First-principles data

Within DFT-r2SCAN, LiSrMgAu2 (space group I-4m2) is found to have a minimum Li–Au interatomic distance of 2.74 angstrom, a minimum Mg–Au interatomic distance of 2.74 angstrom and a minimum Sr–Au interatomic distance of 3.31 angstrom.
Nb6IrSn (space group Pm-3) was studied in DFT-r2SCAN, where its shortest Nb–Nb bond length equals 2.53 angstrom, its minimum Nb–Ir interatomic distance equals 2.90 angstrom and its minimum Nb–Sn interatomic distance equals 2.94 angstrom.
Sc3Pd4Ag (space group R-3m) was studied in DFT-r2SCAN, where its minimum Sc–Pd interatomic distance equals 2.65 angstrom and its minimum Pd–Ag interatomic distance equals 2.88 angstrom.
Within DFT-r2SCAN, RbBa(BF4)F2 (space group P1) is found to have a minimum B–F interatomic distance of 1.39 angstrom, a minimum Ba–F interatomic distance of 2.52 angstrom and a minimum Rb–F interatomic distance of 2.73 angstrom.
RbCo2SbCl8 (space group R-3) was studied in r²SCAN+U+rVV10, where its minimum Co–Cl interatomic distance equals 2.20 angstrom, its minimum Sb–Cl interatomic distance equals 2.66 angstrom and its minimum Rb–Cl interatomic distance equals 3.60 angstrom.
BiCdNpO6 (space group P-31c) was studied in DFT-r2SCAN, where its minimum Np–O interatomic distance equals 2.02 angstrom, its minimum Cd–O interatomic distance equals 2.30 angstrom and its minimum Bi–O interatomic distance equals 2.36 angstrom.
MnFeGa (space group P63/mmc) was studied in DFT-r2SCAN, where its minimum Mn–Ga interatomic distance equals 2.44 angstrom and its shortest Fe–Fe bond length equals 2.55 angstrom.
Within DFT-r2SCAN, Zn2GeAs3 (space group Cc) is found to have a minimum Ge–As interatomic distance of 2.42 angstrom and a minimum Zn–As interatomic distance of 2.43 angstrom.
Within DFT-r2SCAN, ordered Ta0.5Nb0.5W2 (space group P-3m1) is found to have a shortest W–W bond length of 2.76 angstrom and a minimum Ta–Nb interatomic distance of 2.78 angstrom.
LaCuSn2 (space group Cmcm) was studied in DFT-r2SCAN, where its minimum Cu–Sn interatomic distance equals 2.51 angstrom and its minimum La–Sn interatomic distance equals 3.43 angstrom.
Within r²SCAN+rVV10, C26H34Br2N2 (space group P-1) is found to have a minimum H–N interatomic distance of 1.02 angstrom, a minimum C–H interatomic distance of 1.08 angstrom, a shortest C–C bond length of 1.38 angstrom and a minimum C–Br interatomic distance of 1.90 angstrom.
Ti2Ni4Ga3 (space group C2/m) was studied in DFT-r2SCAN, where its minimum Ni–Ga interatomic distance equals 2.42 angstrom and its minimum Ti–Ni interatomic distance equals 2.42 angstrom.
Within r²SCAN+U+rVV10, CaMnInCl5 (space group C2/c) is found to have a minimum Mn–Cl interatomic distance of 2.38 angstrom, a minimum Ca–Cl interatomic distance of 2.64 angstrom and a minimum In–Cl interatomic distance of 2.92 angstrom.
Within DFT-r2SCAN, Ti2AgN (space group Pmmn) is found to have a minimum Ti–N interatomic distance of 2.04 angstrom and a minimum Ti–Ag interatomic distance of 2.85 angstrom.
Within DFT-r2SCAN, Rb3CdNp2O9 (space group P-3m1) is found to have a minimum Np–O interatomic distance of 1.97 angstrom, a minimum Cd–O interatomic distance of 2.32 angstrom and a minimum Rb–O interatomic distance of 3.01 angstrom.
Within DFT-r2SCAN, MnRh7 (space group Fm-3m) is found to have a minimum Mn–Rh interatomic distance of 2.69 angstrom and a shortest Rh–Rh bond length of 2.69 angstrom.